First-principles data

Sc5Pd2Ga5 (Immm, #71) by DFT-r2SCAN => worst-axis ρ_0λ 24.1 ×10⁻¹⁶ Ω m²
Sr6Pd2Pt (Pnnm) by DFT-r2SCAN => worst-axis ρ_0λ 83.5 ×10⁻¹⁶ Ω m²
La10Sn4N3 (I4/mmm, #139) by DFT-r2SCAN => worst-axis ρ_0λ 57.1 ×10⁻¹⁶ Ω m²
Fe5Si (C2/m) by DFT-r2SCAN => worst-axis ρ_0λ 14.5 ×10⁻¹⁶ Ω m², current spin polarization 72 %
Ag5TeS6 (C2/m, #12) by DFT-r2SCAN => worst-axis ρ_0λ 22.9 ×10⁻¹⁶ Ω m²
Ca2Au2Hg3 (Cmmm) by DFT-r2SCAN => worst-axis ρ_0λ 20.6 ×10⁻¹⁶ Ω m²
CaLaCuAl7 (P4mm) by DFT-r2SCAN => worst-axis ρ_0λ 69.2 ×10⁻¹⁶ Ω m²
Y2Zr3Ge4 (P21/c) by DFT-r2SCAN => worst-axis ρ_0λ 36.8 ×10⁻¹⁶ Ω m²
Ni2MnAl (I4/mmm) by DFT-r2SCAN => worst-axis ρ_0λ 11.3 ×10⁻¹⁶ Ω m², current spin polarization 63 %
Sc4Pd15Bi (P4/mmm, #123) by DFT-r2SCAN => worst-axis ρ_0λ 27.9 ×10⁻¹⁶ Ω m²
V6GaAl5 (Immm, #71) by DFT-r2SCAN => worst-axis ρ_0λ 34.2 ×10⁻¹⁶ Ω m²
Sc6GeSb2Te3 (C2/m, #12) by DFT-r2SCAN => worst-axis ρ_0λ 27.1 ×10⁻¹⁶ Ω m²
Ba3Pd4Bi2As2 (P-3m1) by r2SCAN+rVV10 => worst-axis ρ_0λ 648 ×10⁻¹⁶ Ω m²
FeCo7Ni2 (P-1) by DFT-r2SCAN => worst-axis ρ_0λ 9.16 ×10⁻¹⁶ Ω m², current spin polarization 76 %
La4Ni2Cu5 (P2/m) by DFT-r2SCAN => worst-axis ρ_0λ 20.5 ×10⁻¹⁶ Ω m²
Ba2Ga5Ge3 (P-4m2) by DFT-r2SCAN => worst-axis ρ_0λ 315 ×10⁻¹⁶ Ω m²
Hf6CO (P-31c, #163) by DFT-r2SCAN => worst-axis ρ_0λ 67.4 ×10⁻¹⁶ Ω m²
LaAu3Zn9 (C2/m, #12) by DFT-r2SCAN => worst-axis ρ_0λ 17.3 ×10⁻¹⁶ Ω m²
La3Pt4Si2 (C2/m, #12) by DFT-r2SCAN => worst-axis ρ_0λ 36.2 ×10⁻¹⁶ Ω m²
BaAgGe2 (Cmcm) by DFT-r2SCAN => worst-axis ρ_0λ 160 ×10⁻¹⁶ Ω m²
V3Ir2Pt (Imma, #74) by DFT-r2SCAN => worst-axis ρ_0λ 16.4 ×10⁻¹⁶ Ω m², current spin polarization -4 %
LaSn2Bi (P4/mmm, #123) by r2SCAN+rVV10 => worst-axis ρ_0λ 12.3 ×10⁻¹⁶ Ω m²
CuAuSbTe (R-3m, #166) by DFT-r2SCAN => worst-axis ρ_0λ 18.1 ×10⁻¹⁶ Ω m²
Ti3Pt2Ga4 (C2/m, #12) by DFT-r2SCAN => worst-axis ρ_0λ 38.2 ×10⁻¹⁶ Ω m², current spin polarization -16 %
TiPd12Sn3 (P4/mmm, #123) by DFT-r2SCAN => worst-axis ρ_0λ 45.5 ×10⁻¹⁶ Ω m²
Ti2Co2Zn (P4/mbm) by DFT-r2SCAN => worst-axis ρ_0λ 15.2 ×10⁻¹⁶ Ω m²
Mg2MnPt3 (Cmmm, #65) by DFT-r2SCAN => worst-axis ρ_0λ 25.7 ×10⁻¹⁶ Ω m²
D019 Mn3Ga (P63/mmc) by DFT-r2SCAN => worst-axis ρ_0λ 19.9 ×10⁻¹⁶ Ω m², current spin polarization 22 %
Sc7Cu2Te2 (Imm2) by DFT-r2SCAN => worst-axis ρ_0λ 77.6 ×10⁻¹⁶ Ω m², current spin polarization 16 %
Mg3Rh4Sn (R-3m, #166) by DFT-r2SCAN => worst-axis ρ_0λ 13.9 ×10⁻¹⁶ Ω m²
La4Ni2Ag (Cmcm) by DFT-r2SCAN => worst-axis ρ_0λ 37.0 ×10⁻¹⁶ Ω m²
Sr2Pd3InSb4 (P-4m2, #115) by r2SCAN+rVV10 => worst-axis ρ_0λ 52.6 ×10⁻¹⁶ Ω m²